Computed values

## a-InGaZnO4 obtained at a quenching rate of 270 K ps⁻¹, O atom (neighbours Ga at 1.79 Å (which has 4 O), Zn at 1.93 Å (4 O), Zn at 1.99 Å (4 O); 2.6 Å from the defect) at interstitial H (charge -1; as H on metal; nearest metals Ga at 1.6 Å, Ga at 2.0 Å, In at 2.6 Å, Zn at 3.5 Å and Zn at 3.5 Å)
LAK on r2SCAN geometries results
remark: such values missed their lab check; a learned potential made the glass; usually not the lowest form at this charge
¹⁷O quadrupole coupling constant (C_Q): 4.61 MHz
electric-field-gradient (EFG) asymmetry η: 0.67

## amorphous indium gallium zinc oxide with an atomic ratio of In:Ga:Zn = 1:2:1, O atom (bonded to 2 In and 1 Ga at 1.86 to 2.08 Å), defect-free, quenched sample 2
HSE06 on r2SCAN geometries results
remark: such values missed their lab check; a learned potential made the glass
¹⁷O quadrupole coupling constant (C_Q): 4.83 MHz

## amorphous indium gallium zinc oxide with an atomic ratio of In:Ga:Zn = 2:1:1, O atom (bonded to 1 In, 1 Ga and 1 Zn at 1.84 to 2.15 Å), defect-free, quenched sample 4
LAK on r2SCAN geometries results
remark: such values missed their lab check; a learned potential made the glass
¹⁷O quadrupole coupling constant (C_Q): 4.73 MHz